First-principles data

[rev-vdW-DF2] elementary step *Ti(NH2)Cl2 → *Ti(HCl)(NH)Cl on the N/Ti-terminated (100) surface of TiN (remark: this method puts whole depositions too far uphill): reaction energy (each species adsorbed separately) = 2.49 eV
[rev-vdW-DF2] reaction IrF* + H* → Ir* + HF* on Al/Ir-terminated IrAl(110) (remark: this method puts whole depositions too far uphill): reaction energy (each species adsorbed separately) = 1.17 eV
[r2SCAN+rVV10//rev-vdW-DF2] the reaction Ni(CH2CHCH2)(Cp)* + H* → Ni(Cp)* + CH3CHCH2* on Ni/Si-terminated NiSi(111) (remark: this method puts whole depositions too far uphill): reaction energy (each species adsorbed separately) = -2.17 eV
[r2SCAN+rVV10//rev-vdW-DF2] reaction Al(CH3CH(CH3)O)(N(CH3)2)2* → Al(CH3CH(CH3)O)(N(CH3)2)* + N(CH3)2* on Al-terminated Al3Ti(110) (remark: this method puts whole depositions too far uphill): reaction energy (each species adsorbed separately) = -0.01 eV